At the scalar-relativistic r2SCAN level, a pair of neutral Al and Ge atoms in vacuum (lowest electronic state found, classical scattering, repulsive part of the potential, Ge projectile on a stationary Al target, lab-frame energy) (remark: not checked against measurements) shows an elastic stopping cross section at 369 eV of 450 eV Å², an elastic stopping cross section at 1108 eV of 787 eV Å², an elastic stopping cross section at 3692 eV of 1320 eV Å² and an elastic stopping cross section at 11076 eV of 1820 eV Å².
At the DD-PBE0 on HSE06 geometries level, Al on a lattice site (AlC) in diamond (C) (charge +1, spin 1, about C3v symmetry, nucleus: C with 4 C at 1.54 to 1.56 Å, 2.53 Å from the atom with the most spin, mean of 3 alike) (remark: probably depends on the cell's size) shows a ¹³C Fermi contact term a of 0.79 MHz, a dipolar part of the ¹³C hyperfine interaction, (A∥ − A_iso)/2 of 0.65 MHz and a ∫(ρ↑ − ρ↓) dV over the atom's Voronoi cell of 0.009 electrons.
According to B3LYP-D4/C-PCM, the third transition state in the aqueous cleavage of the Si-O bond of Si(OH)3-OGe(OH)3 (a cluster model of SiGe's oxide) by water (3 further explicit waters, in pure water, associative path; at this point: H transfer) has a Si(central)–O(leaving) bond length of 1.856 Å and an imaginary frequency magnitude of 540 cm-1.
According to r2SCAN, antipolar orthorhombic (Pbca) ZrO2 with Ga on 6.25% of the cation sites and compensating vacancies on 1.56% of the O sites (stress-free, one quasi-random Zr30Ga2O63 cell) (remark: not checked against measurements) has a smallest of the three pseudocubic lattice parameters of 5.037 Å, an intermediate pseudo-cubic cell parameter of 5.098 Å and a longest pseudocubic lattice constant of 5.248 Å.
According to PBEsol, Al at the (20-21)[1-210] symmetric tilt grain boundary of hcp Ru (Γ = 1/0.72 atoms/nm²) (remark: only its sign in r2SCAN was checked against measurements) has a change in ideal work of separation per segregant atom, Rice-Wang thermodynamic model, segregant remaining at its as-fractured site (negative if embrittling) of -0.62 eV.
According to r2SCAN on HSE06 geometries, Si-site Os (OsSi) in low quartz (SiO2) (charge +1, spin 1/2, about C2 symmetry, nucleus: Os with 4 O at 1.80 to 1.83 Å, part of the defect and with the most spin) has a ∫(ρ↑ − ρ↓) dV over the atom's Voronoi cell of 0.612 electrons.
According to rev-vdW-DF2, an ordered monolayer of the alcohol C18H38O (R-OH → RO* + H*, R = octadecyl, H* on a surface anion) on clean Cu2O(111) surface (molecular coverage 4.84 nm⁻², 3 per periodic cell) (remark: not checked against measurements; a non-stoichiometric surface may be more stable; not every molecule is bonded to the surface; protons moved, so the layer isn't quite the equation's product; includes a rearrangement of the surface) has a reaction energy per molecule relative to the uncoated surface and gas-phase molecules (negative = favorable) of -2.48 eV and a SAM formation energy per area vs the unfunctionalized surface and gas-phase precursor (favorable when negative) of -12.0 eV/nm².
At the scalar-relativistic Hartree-Fock level, a pair of neutral O and Mn atoms in vacuum (b = 0 trajectory on the lowest electronic state found, as a function of relative translational energy) (remark: not checked against measurements) shows a classical turning point at 3 eV of 1.363 Å, a classical turning point at 10 eV of 1.185 Å, a classical turning point at 30 eV of 0.973 Å, a classical turning point at 100 eV of 0.732 Å, a classical turning point at 300 eV of 0.553 Å and a classical turning point at 1000 eV of 0.3728 Å.
At the B3LYP-D4/C-PCM with 12 explicit outer waters level, aqueous [HfF(H2O)7]³⁺ (dodecahedral, singlet) shows an average bond distance r(Hf–F) of 1.996 Å, an average Hf–OH₂ bond length of 2.249 Å, a number of solute–H···OH₂ hydrogen bonds to the outer waters of 12 and a H-bond count with outer waters (solute as acceptor) of 1.
At the r2SCAN+rVV10 level, ferroelectric orthorhombic (Pca2_1) Hf0.5Zr0.5O2 with 3.12% uncompensated oxygen vacancies (per O site) (single-domain (111) epitaxial film at 0% in-plane biaxial strain, single Hf16Zr16O62 SQS, 1 ∥ long axis, 3 ∥ polarization defined relative to the fluorite phase) (remark: not checked against measurements) shows an out-of-plane d33,f of a substrate-clamped film of -2.65 pm/V.
According to HISS, interstitial O in amorphous In-Zn oxide (In:Zn = 1:1) (at a site where it rests at charge 0 as a peroxide ion, with O bonded to In at 2.16 Å, In at 2.16 Å, and O bonded to Zn at 2.01 Å, In at 2.23 Å, Fermi level at the conduction band minimum, against ½O2) (remark: a learned potential made the glass; not checked against measurements, and a related check on crystals missed; a single hole may be bound too weakly; one site in one model) has an E_f (q = -1) of 0.58 eV.
According to scalar-relativistic r2SCAN, a pair of neutral Li and F atoms in vacuum (lowest potential curve found, separated-atom asymptote set to zero) (remark: not checked against measurements) has a two-body interaction energy at 0.25 Å separation of 433.2 eV, a two-body interaction energy at 0.3 Å separation of 285.3 eV, a two-body interaction energy at 0.35 Å separation of 196.4 eV, a two-body interaction energy at 0.4 Å separation of 140.9 eV, a two-body interaction energy at 0.45 Å separation of 105.4 eV and a two-body interaction energy at 0.5 Å separation of 81.96 eV.
According to RPBE//rev-vdW-DF2, H atom transfer from adsorbed SiH4 to the Si-terminated NiSi2(111) surface, leaving SiH3* has an activation barrier relative to the adsorbed reactant of 0.96 eV and an energy of the activated complex relative to the reactant in the gas phase of 1.05 eV.
According to PBE0-D3(BJ)//ωB97X-D3(BJ), the gas-phase bond fission of NHCl yielding NCl + H (remark: not checked against measurements) has a D_0 of 3.22 eV.
At the r2SCAN level, an In atom (neighbours O at 2.05, 2.11, 2.12, 2.27 and 2.33 Å; nearest metal Zn at 3.10 Å; 2.47 Å from the defect) at interstitial H (charge 0; as H on metal; nearest metals Zn at 1.8 Å, Zn at 2.4 Å, Ga at 2.4 Å, In at 2.5 Å and In at 2.9 Å) in amorphous InGaZnO4 (a-InGaZnO4) (remark: a learned potential made the glass; this form is never the stable one in HSE06) shows a s-like net spin within the atom's PAW radius of -0.003 electrons, a p contribution to the atom's net spin in its projector augmented-wave (PAW) sphere of -0.001 electrons and a d-projected spin population within the atomic PAW sphere of 0.003 electrons.
According to PBEsol ΔSCF on r2SCAN geometries, a Ti atom (bonded to 1 C at 1.99 Å and 5 N at 2.09 to 2.32 Å; bonded to the added C; 2.0 Å into the electrode from the electrode's outer plane) at interstitial C (in the electrode's outer plane) in a stack of sandwich of non-crystalline HfO2 between TiN(001) slabs (oxygen content raised by 5.2 atoms per nm²) (remark: atoms' shifts narrowly missed their lab check; one small model of the interface; the stack has a lower, rebuilt form; includes a wider rearrangement of the stack; atoms move off their sites) has a XPS binding-energy shift of Ti 2p from the same atom's defect-free value of -0.19 eV, a Ti 2p core-level shift in the initial-state approximation, with respect to the same atom in the absence of the defect of -0.37 eV and a Ti 2p chemical shift due to final-state effects, relative to the same atom in the defect-free system of 0.18 eV.
According to LAK ΔSCF on r2SCAN geometries, an In atom (with a share of the trapped electrons; neighbours O at 2.05, 2.15 and 2.28 Å; nearest metal In at 2.88 Å; 1.3 Å from the defect) at an O vacancy (charge 0; the missing O was bonded to 3 In; nearest metals In at 1.3 Å, In at 1.9 Å, In at 2.5 Å, In at 3.6 Å and In at 3.6 Å) in a-InGaZnO (In:Ga:Zn = 10:1:1) (remark: not checked against measurements; a learned potential made the glass; includes a lasting rearrangement of the glass) has an indium 3d core-level binding energy minus its mean value in the film without defects of -0.16 eV.
At the scalar-relativistic LDA level, an isolated pair of neutral Cr and Ba atoms (lowest electronic state found, relative to the separate atoms) (remark: not checked against measurements) shows a two-body interaction energy at 0.7 Å separation of 636.0 eV, a two-body interaction energy at 0.8 Å separation of 396.1 eV, a two-body interaction energy at 0.9 Å separation of 247.4 eV, a two-body interaction energy at 1 Å separation of 153.5 eV, a two-body interaction energy at 1.1 Å separation of 98.01 eV and a two-body interaction energy at 1.2 Å separation of 64.18 eV.
According to DD-r2SCAN, a vacancy of N in Si2N2O in Cmc21 (in its lowest form at each charge) (remark: the same atoms are lower as another defect; not checked against measurements) has an acceptor ionization energy (0/−1) of 4.67 eV, a shift per unit pressure of the (0/-1) defect level measured from the valence band edge, ET − EV of 21 meV/GPa and a pressure coefficient of EC − ε(0/-1) of 43 meV/GPa.
At the HSE06 (relaxed in HSE06) level, interstitial H in amorphous In-Ga-Zn oxide (In:Ga:Zn = 3:1:1) (remark: a learned potential made the glass; not checked against measurements; only 6 of 32 sites gave a value; a larger cell would probably lower r2SCAN's barrier at most sites) shows a site-to-site standard deviation of the minimum single-hop barrier from metal-bound H to a hydroxyl, q = -1 of 0.30 eV.
At the PBE0-D3(BJ) on r2SCAN+rVV10 geometries level, one Ar atom in a-SiN:H with 20 at.% H (Si44N62H26 model) (one cell's bottleneck, 7 Si/7 N ring, center 1.12 Å from nearest undisplaced glass atom, min. contact Ar–H 2.01 Å) (remark: not checked against measurements; the glass is a bond-switching model) shows an ETS − E_gas for permeation (TS: highest point of the easiest path through the glass, gas: free-gas reference state) of 5.10 eV and an energy barrier for diffusion along the easiest path through the glass (highest point minus lowest-energy site) of 4.71 eV.
At the transition-state theory with Eckart tunneling on PBE0-D3(BJ)//ωB97X-D3(BJ) level, the gas-phase ligand exchange Ir(EtCp)(chd) + Al(CH3)3 → Ir(CH3)(chd) + Al(EtCp)(CH3)2 (chd: 1,3-cyclohexadiene) (remark: not checked against measurements; in ωB97M-V at 300 °C it's limited by the products' separation, so only an upper bound) shows a log10 of the high-pressure-limit rate constant (cm³ molecule⁻¹ s⁻¹) at 100 °C of -33.2, a log10 of the high-pressure-limit rate constant (cm³ molecule⁻¹ s⁻¹) at 200 °C of -27.9, a log10 of the high-pressure-limit rate constant (cm³ molecule⁻¹ s⁻¹) at 300 °C of -24.8 and a log10 of the high-pressure-limit rate constant (cm³ molecule⁻¹ s⁻¹) at 400 °C of -23.3.
According to r2SCAN-D4//rev-vdW-DF2, solid Ti(C7H9N)Br4 (C7H9N has SMILES Cc1cccc(C)n1) (molecular crystal, C2, Z = 2 (primitive cell)) (remark: the same calculation in rev-vdW-DF2 missed its lab check on differences between like compounds) has a static energy of sublimation ΔE_sub, phonons and molecular vibrations excluded of 108.3 kJ/mol, a ΔH_sub(298 K) of 104.0 kJ/mol and a ΔE_disp (D4 part of the static sublimation energy) of 58.1 kJ/mol.
According to LAK, rhombohedral Pd3Tl2Se2 in R-3m, rhombohedral (at the r2SCAN equilibrium geometry) has an a-axis ρ₀λ figure of merit in the constant-mean-free-path approximation of 23.1 ×10⁻¹⁶ Ω m², a ρ₀λ product along c (constant mean free path approximation) of 25.8 ×10⁻¹⁶ Ω m² and a ρλ (constant λ, from direction-averaged σ) of 24.0 ×10⁻¹⁶ Ω m².